Simulation summary

We ran DFT (PBEsol) on Hg3SeTe2 [I-4m2, no. 119] (-2.25% axial strain in the [100] direction) (remark: without LO-TO splitting) and found that its highest-frequency Γ mode without LO–TO splitting is 151 1/cm.
Experimentally, AlAs (phase not stated) has a density of 3760 kg/m³ (4 K). We ran r2SCAN meta-GGA on WZ aluminum arsenide and found that its theoretical density is 3.697 g/cm^3, its avg. NN distance r_NN is 2.456 Å, its cell length a is 4.006 Å, its c is 6.588 Å and its minimum distance from Al to any other atom is 2.456 Å.